rev-vdW-DF2 predicts that O1-nickel dioxide (initial space group C2/m) has a bulk modulus of 74 GPa. optPBE-vdW gives InZnRbCl6 (P312, no. 149) a bulk modulus of 20 GPa. MACE-MPA-0 (machine-learned potential) predicts that Co2WGe3 (P-4m2) has a bulk modulus of 158 GPa. PBEsol predicts that Au2Ge (Fm-3m, no. 225) (same cell size and shape as Au2Si) has a bulk modulus of 169 GPa. MACE-MPA-0 (machine-learned potential) gives Cd3Sn3Se5Te (P3m1, no. 156) a bulk modulus of 47 GPa. PBEsol predicts that GaNiFeTi (F-43m, no. 216) (remark: not the ground state) has a bulk modulus of 188 GPa. r2SCAN predicts that Sn2Ag2Sr (Pmmn, no. 59) has a bulk modulus of 58 GPa. EAM (force field) gives Mg3AgFe2 (P4/mmm, no. 123) a bulk modulus of 98 GPa. SevenNet-0 (machine-learned potential) predicts that Lu3CaSe4 (Cmmm, no. 65) has a bulk modulus of 74 GPa. HSE06 gives Zn2Ni4RhCoC2 (I4/mmm, no. 139) a bulk modulus of 222 GPa. PBEsol predicts that Ru3Ti (Pm-3m, no. 221) has a bulk modulus of 274 GPa. PBEsol gives Ni4Pd3Mn (I4/mmm, no. 139) a bulk modulus of 198 GPa. PET-OMat-S (machine-learned potential) gives ordered Ba0.5Sr0.5Si2 (P6/mmm, no. 191) a bulk modulus of 52 GPa. PET-MAD-S 1.6 (machine-learned potential) predicts that VRbN2 (Fd-3m, no. 227) (same cell size and shape as CsVN2) has a bulk modulus of 99 GPa. PET-OMat-S (machine-learned potential) gives Cu4Ag3Rh (Pmm2, no. 25) a bulk modulus of 125 GPa. r2SCAN gives BiBa2Br (R-3m, no. 166) a bulk modulus of 21 GPa. rev-vdW-DF2 gives CuNCO (Cmcm, no. 63) (pressurized to 8 GPa) a bulk modulus of 85 GPa. r2SCAN predicts that Al4Ir2Fe (I4/mmm, no. 139) (same cell size and shape as FeCo2Al4) has a bulk modulus of 283 GPa. r2SCAN gives AlFe2Si (P4/mmm, no. 123) a bulk modulus of 233 GPa. PBEsol gives SnBePb2Te4 (P2/m, no. 10) a bulk modulus of 49 GPa. MACE-MPA-0 (machine-learned potential) predicts that Al3CuRu4 (P4/mmm, no. 123) has a bulk modulus of 199 GPa. PET-MAD-S 1.6 (machine-learned potential) predicts that Ge4SOTe2 (Fmm2, no. 42) has a bulk modulus of 20 GPa. PBEsol gives InIrNbLi (F-43m, no. 216) a bulk modulus of 170 GPa. PET-OMat-S (machine-learned potential) predicts that Mn6CN2 (P-31m, no. 162) has a bulk modulus of 134 GPa.